Simulation summary

With DFT-HSE06, we obtain for Ag on Si's site in 3C-SiC [F-43m] (3C polytype, charge -1, spin 1, about C3v symmetry, nucleus: C with 4 Si at 1.87 to 1.90 Å, 2.92 Å from the atom with the most spin, mean of 6 alike) a ¹³C hyperfine tensor eigenvalue with the smallest absolute value of 6.30 MHz, a principal ¹³C hyperfine coupling constant of intermediate magnitude of 6.33 MHz, a principal ¹³C hyperfine coupling constant of largest magnitude of 11.9 MHz and a core-polarization contribution to the ¹³C isotropic hyperfine coupling constant of -1.86 MHz.

With DFT-HSE06, we obtain for a Ge substitutional complexed with the C self-interstitial in cubic diamond (carbon) (charge +1, spin 1/2, about C1 symmetry, nucleus: C with 4 C at 1.52 to 1.56 Å, 2.28 Å from the atom with the most spin) a ¹³C hyperfine tensor eigenvalue with the smallest absolute value of 22.3 MHz, a principal ¹³C hyperfine coupling constant of intermediate magnitude of 23.0 MHz, a principal ¹³C hyperfine coupling constant of largest magnitude of 31.5 MHz and a core-polarization contribution to the ¹³C isotropic hyperfine coupling constant of -2.10 MHz.